Calculated properties

r2SCAN+U run on Ni2Sr3O6 (R-3c) (remark: the magnetic order is undecided) finished: maximum local magnetic moment = 1.69 μ_B, saturation magnetisation μ_0M_s = 0.17 T, energetic preference for ferromagnetism over the lowest-lying alternative ordering = 0.0 meV per magnetic atom
r2SCAN+D4 run on TiBr2 (P6_3/mmc) finished: maximum local magnetic moment = 1.13 μ_B, saturation magnetisation μ_0M_s = 0.00 T, energetic preference for ferromagnetism over the lowest-lying alternative ordering = -80 meV per magnetic atom